Calculations on monoclinic ScInSe₃ (P2/m, no. 10) with r²SCAN yield a theoretical min. direct gap of 0.394 eV.
Calculations on orthorhombic Co₂Ni (Pnma, no. 62) with vdW-DF-C09 yield a theoretical band-gap energy of 0.0 eV.
With PBEsol+SOC, we obtain for tetragonal LaRuMnSi₂ (I4̄m2, no. 119) an electronic DOS in a window of about ±0.2 eV centered on the Fermi energy of 0.499 states/eV per atom, a maximum atom-resolved spin moment of 2.515 Bohr magnetons and a largest magnitude of the atomic orbital moment μL of 0.028 Bohr magnetons.
Calculations on tetragonal Cu₂CdGeTe₄ (I4̄2m, no. 121) with HSE06 yield a mean atomic volume of 29 A^3/atom.
With r²SCAN, we obtain for NaCl-type ZnSe a cell length a of 5.316 angstrom, a density ρ of 6.381 g/cc, a mean nearest-neighbour (NN) spacing of 2.658 angstrom, a shortest Zn–X distance (X in the first shell) of 2.658 angstrom and a distance from Zn to its farthest first-shell neighbor of 2.658 angstrom. When ZnSe (zincblende, F-43m) is measured, the density is 5.27 g/cm³.
Calculations on tetragonal CaYPd₅AsP (P4mm, no. 99) with r²SCAN yield a mean atomic volume of 17 A^3/atom.
With r²SCAN, we obtain for tetragonal In₂Al₃N₄P (I4̄m2, no. 119) (constrained to the Ga₂Al₃N₄P lattice) a mean nearest-neighbour (NN) spacing of 1.962 angstrom and an average nearest-neighbor distance at the 2-coordinate In site of 2.094 angstrom.
Calculations on monoclinic TaHf₂S₃Se₃ (Cm, no. 8) with rev-vdW-DF2 yield an electronic DOS in a window of about ±0.2 eV centered on the Fermi energy of 0.319 states/eV per atom.
With HSE06, we obtain for rhombohedral Pb₂Zn₃S₄Se (R3m, no. 160) a theoretical band-gap energy of 0.6 eV.
Calculations on tetragonal NiAuCuIn (P4₂22, no. 93) with r²SCAN yield a theoretical band-gap energy of 0.0 eV.
Calculations on orthorhombic NbNiSi₃ (Cmmm, no. 65) (under uniaxial strain of -0.8% in the [001] direction) with LDA yield an electronic DOS in a window of about ±0.2 eV centered on the Fermi energy of 0.512 states/eV per atom.
With PBEsol, we obtain for trigonal In₃Al₂BP₆ (P3m1, no. 156) (at 4.5 gigapascals) a mean atomic volume of 20 A^3/atom.